DFT results

HSE06 run on geikielite (MgTiO3) (R-3) finished: calculated band gap = 5.3 eV; vs experiment: band gap 3.7 eV (geikielite)